First-principles data

formula; symmetry; case; method; result
TaNbC2; R3m; -; DFT-r2SCAN; density of states within about 0.4 eV of the Fermi level 0.333 states/eV per atom
LaYCo2(010) surface; Amm2; slab thickness = 4.0 Å; DFT-PBEsol; "spin polarisation near the Fermi level -30.39 %; largest spin moment on one atom 0.742 μB"
Mg3Cd3Se4Te2; P3m1; neutral antisite cadmium on the tellurium sublattice (next to 4 Cd), 48-atom host supercell; B3LYP; "calculated widest gap near the Fermi level 1.178 eV; calculated gap between filled and empty levels 0.271 eV"
Mg4ZnSTe2Se2; P1; -; r2SCAN-L; mean electron mass 0.21 electron masses
Ir7Ni; Fm-3m; Pt substituting for Ni, 1 in 4; DFT-PBEsol; substitution energy 0.05 eV
ScPdIn5; P4/mmm; Hf substituting for Sc, 1 in 4; DFT-r2SCAN; "lattice constant a 4.641 Å; lattice constant c 7.223 Å; mean distance from the doped site to its 14 nearest neighbours 3.236 Å; change in volume per atom -0.352 %"
In5As3S3; Pm; cadmium on the indium site (next to 4 As), 1 of 15 replaced; DFT-r2SCAN; substitution energy 1.08 eV
ScRh2PtB; P2/m; -; OFR2; density of states within about 0.4 eV of the Fermi level 0.169 states/eV per atom
Co2Pd2Ni5(100) surface; C2/m; slab thickness = 20.5 Å; DFT-r2SCAN; work function 4.43 eV
Ta3MoN4; P2/m; (110) surface, 10.0 Å film; HISS; calculated band gap 0.00 eV
MoCuAl4; P4/mmm; (101) surface, 16.9 Å film; DFT-PBEsol; surface energy 1.45 J/m²
Pt4NaNi11; Ama2; widely separated impurity pair; DFT-PBEsol; "density of states within about 0.4 eV of the Fermi level 1.418 states/eV per atom; spin polarisation near the Fermi level -50.60 %; net spin moment of the cell 17.06 μB; largest spin moment on one atom 0.813 μB; interaction energy of the pair (negative for attraction) 0.013 eV"